First-principles data

inward diffusion of C at the Ru/Si-terminated CsCl-type RuSi(110) surface, C areal density 1.4 nm⁻², initial state: most stable surface site, final state: most stable subsurface site no deeper than 2.15 Å by RPBE + harmonic transition-state theory on rescaled rev-vdW-DF2 geometries and vibrations (remark: not checked against measurements) -> rate constant at 200 °C expressed as log₁₀(k/s⁻¹) 1.2, rate constant at 300 °C expressed as log₁₀(k/s⁻¹) 3.3, rate constant at 400 °C expressed as log₁₀(k/s⁻¹) 4.7
NiAs-type PtPb by RPBE + Boltzmann transport with electron-phonon scattering (remark: the same calculation in r2SCAN missed its lab check) -> ρ_a(295 K), phonon-limited 18.0 micro-ohm cm, c-axis phonon-limited resistivity at 295 K 34.3 micro-ohm cm, phonon-limited electrical resistivity at 295 K from the direction-averaged conductivity 21.4 micro-ohm cm, phonon-limited electron mean free path at 295 K, calculated as ρλ divided by the phonon-limited resistivity 4.94 nm